First-principles data

A Fe interstitial defect in β-trisilicon tetranitride (charge-neutral, N↑ − N↓ = 2) was studied in r2SCAN, where its Fe–N distance to the 6 nearest N neighbors equals 2.47 Å.